First-principles data

Compound & Symmetry & System & Theory & E$_f$ [eV] \\
\hline
CaCu$_2$Zn$_9$ & P6/mmm & neutral Cu$_{i}$ center, 36-atom supercell, elemental reference states & PET-OMAD-S (machine-learned potential) & 0.70 \\